BiRhBa8 (space group R-3, no. 148) | r2SCAN | magnetic moment per atom 0.17 μB per atom
Bi3PbSc3Th (space group R3m, no. 160) | linear response in PBEsol | electron-phonon coupling parameter λ_el-ph 0.15
Sr2GeP4 (space group I-42d, no. 122) | r2SCAN | electron band mass 1.11 mₑ
IrNaCs2F6 (space group Fm-3m, no. 225) | HSE06 | calculated smallest direct band-gap energy E_g,dir 4.51 eV
CaNb2O6 (space group P-3) | r2SCAN | magnetic moment per atom 0.00 μB per atom
InKTe2 (space group I4/mcm, no. 140) | r2SCAN, of the electrons alone, at long wavelengths | birefringence δ 0.459 | optical index n 2.621
AuAgBa3O5 (space group C2/c, no. 15) | r2SCAN | ΔE_f -1.91 eV per atom
Zr2MnRb4Cl12 (space group R-3m, no. 166) | r2SCAN+rVV10 | ΔE_f -2.17 eV per atom
Sr4BaO5 (space group I4/mmm, no. 139) | r2SCAN+rVV10 with independent particles and HSE06's gap, at 589 nm | birefringence at 589 nm (if below the direct band gap) 0.002 | refractive index n at 589 nm (below the direct band gap) 1.89
BiPbRh4Sc2 (space group P4/mmm, no. 123) | anisotropic Eliashberg theory in PBEsol | anisotropic Eliashberg T_c 0.0 K
Pd2ZrLi (space group P4/mmm, no. 123) | r2SCAN | V/N 16.3 A^3/atom
Zr2N2ICl (space group Pmmn, no. 59) | r2SCAN+rVV10 | electron band mass 0.51 mₑ